Computed values

r2SCAN+SOC run on SnGe3STe3 [Pm], antimony substitutional on tellurium (next to 6 Ge), site fraction 1/12 finished: computed ε(lowest unoccupied) − ε(highest occupied) = 0.000 eV
OFR2 run on CdHg6Te7 [Cm] finished: computed ε(lowest unoccupied) − ε(highest occupied) = 0.000 eV
PBEsol run on AgSbS [Pnma], N substituting for S, 1 in 8 finished: computed ε(lowest unoccupied) − ε(highest occupied) = 0.000 eV
rVV10 run on Hf3ZrSe5Te3 [Cm], P substituting for Se (site 5 of 5), 20% P finished: computed ε(lowest unoccupied) − ε(highest occupied) = 0.000 eV
r2SCANh run on In3GaAl3P7 [Cm], neutral phosphorus vacancy defect (site 1 of 7), 42 atoms per supercell (remark: doubtful: the step to a band edge, which was taken from another method's bands, may not hold here) finished: computed ε(lowest unoccupied) − ε(highest occupied) = 0.000 eV
PBEsol run on CuC3NH4I, neutral nitrogen on the carbon site (next to 1 H) in a sheet, 40 atoms per supercell finished: computed ε(lowest unoccupied) − ε(highest occupied) = 0.539 eV
DD-r2SCANH run on BaTiO3 (barium titanate) [C222_1], scandium substitutional on titanium (site 2 of 2), site fraction 1/6 finished: computed ε(lowest unoccupied) − ε(highest occupied) = 1.971 eV, total spin moment ms of the cell = 1 Bohr magnetons, highest spin magnetic moment among all atomic sites = 0.447 Bohr magnetons
HSE06 run on InSnVBr6 [P312], sulfur substitutional on bromine, site fraction 1/18 finished: computed ε(lowest unoccupied) − ε(highest occupied) = 1.081 eV, total spin moment ms of the cell = 5 Bohr magnetons, highest spin magnetic moment among all atomic sites = 1.917 Bohr magnetons
HISS run on zircon lutetium orthovanadate, tantalum substitutional on lutetium, site fraction 1/6 finished: computed ε(lowest unoccupied) − ε(highest occupied) = 2.950 eV, total spin moment ms of the cell = 2 Bohr magnetons, highest spin magnetic moment among all atomic sites = 0.685 Bohr magnetons
DD-RSH-CAM run on K2MnH6 [Fm-3m], Bi substituting for Mn, 1 in 4 finished: computed ε(lowest unoccupied) − ε(highest occupied) = 1.760 eV, highest spin magnetic moment among all atomic sites = 3.062 Bohr magnetons
HSE06 run on hafnon (hafnium silicate), germanium substitutional on oxygen, site fraction 1/24 finished: computed ε(lowest unoccupied) − ε(highest occupied) = 2.292 eV
r²SCAN run on Ga3Al5As4Sb4 [R3m], silicon substitutional on antimony (site 4 of 4), site fraction 1/12 finished: computed ε(lowest unoccupied) − ε(highest occupied) = 0.000 eV, computed largest spacing between adjacent energy levels near the Fermi level = 0.220 eV
HSE06 run on zinc-blende indium nitride, fluorine substitutional on nitrogen, site fraction 1/16 finished: computed ε(lowest unoccupied) − ε(highest occupied) = 0.000 eV
PBEsol run on SrB6 (strontium hexaboride) [Pm-3m], sodium substitutional on strontium, site fraction 1/8 finished: computed ε(lowest unoccupied) − ε(highest occupied) = 0.000 eV
HSE06 run on SrAg6F8 [R-3], O substituting for F (7-fold site), 1 in 24 finished: computed ε(lowest unoccupied) − ε(highest occupied) = 1.067 eV, total spin moment ms of the cell = 1 Bohr magnetons, highest spin magnetic moment among all atomic sites = 0.400 Bohr magnetons
r2SCAN+D3(BJ) run on α-As2Te3 [C2/m], Cr substituting for Te (site 3 of 3), 1 in 18 (remark: doubtful: the moment doesn't fit the electron count, so bands are partly filled on this k-mesh) finished: computed ε(lowest unoccupied) − ε(highest occupied) = 0.000 eV
HSE06 run on Ga3NPAs [P3m1], silicon substitutional on arsenic (site 1 of 2), site fraction 1/8 finished: computed ε(lowest unoccupied) − ε(highest occupied) = 0.000 eV
DSH run on kyanite (Al2SiO5) [P-1], lithium substitutional on silicon (site 2 of 2), site fraction 1/8 finished: computed ε(lowest unoccupied) − ε(highest occupied) = 4.668 eV, total spin moment ms of the cell = 3 Bohr magnetons, highest spin magnetic moment among all atomic sites = 0.823 Bohr magnetons
HSE06 run on Pb4CdTe5 [C2/m], Bi substituting for Pb (site 2 of 2), 1 in 12 finished: computed ε(lowest unoccupied) − ε(highest occupied) = 0.000 eV
DD-PBE0 run on BaGa2Se4 [Cccm], P substituting for Se (site 1 of 2), 1 in 16 finished: computed ε(lowest unoccupied) − ε(highest occupied) = 1.241 eV, total spin moment ms of the cell = 1 Bohr magnetons, highest spin magnetic moment among all atomic sites = 0.447 Bohr magnetons
PBEsol run on chalcopyrite CuGaSe2 [I-42d], Ti substituting for Ga, 1 in 8 finished: computed ε(lowest unoccupied) − ε(highest occupied) = 0.000 eV
evGW@r2SCAN run on ZrTi2O6 [C2], neutral oxygen vacancy defect (site 2 of 3), 36 atoms per supercell finished: computed ε(lowest unoccupied) − ε(highest occupied) = 4.476 eV
mBEEF run on Sb6Se4Te5 [C2/m], chlorine substitutional on selenium (3-fold site), site fraction 1/12 finished: computed ε(lowest unoccupied) − ε(highest occupied) = 0.000 eV
r2SCANh run on Hg3Zn5S5Se3 [P3m1], neutral Hg vacancy (site 3 of 3), 48-atom cell finished: computed ε(lowest unoccupied) − ε(highest occupied) = 0.000 eV
LDA run on BiSb3SeTe5, neutral Te vacancy (site 2 of 5) in a sheet, 20-atom cell finished: computed ε(lowest unoccupied) − ε(highest occupied) = 0.164 eV
PBEsol run on Sn6SiO8 [I-4m2], rhenium substitutional on tin, site fraction 1/12 finished: computed ε(lowest unoccupied) − ε(highest occupied) = 0.000 eV
PBEsol run on TaNb3AsP3 [C2] finished: computed ε(lowest unoccupied) − ε(highest occupied) = 0.000 eV
PBEsol run on RbZn4As3 [P4/mmm], neutral F interstitial, 32-atom cell finished: computed ε(lowest unoccupied) − ε(highest occupied) = 0.000 eV
HSE06+D3(BJ) run on HfZrSn2Se8 [P-3m1], iodine substitutional on selenium (site 2 of 4), site fraction 1/24 finished: computed ε(lowest unoccupied) − ε(highest occupied) = 0.000 eV
r2SCAN+rVV10 run on Sb2Se2Te [R3m], Re substituting for Sb (next to 6 Se), 1 in 14 finished: computed ε(lowest unoccupied) − ε(highest occupied) = 0.000 eV
HSE06 run on GaAlAsSb [P-4m2], neutral arsenic on the gallium site, 32 atoms per supercell finished: computed ε(lowest unoccupied) − ε(highest occupied) = 0.102 eV
PBEsol run on In3N2As [P3m1], Ge substituting for As (site 2 of 2), 1 in 6 (remark: doubtful: the moment doesn't fit the electron count, so bands are partly filled on this k-mesh) finished: computed ε(lowest unoccupied) − ε(highest occupied) = 0.000 eV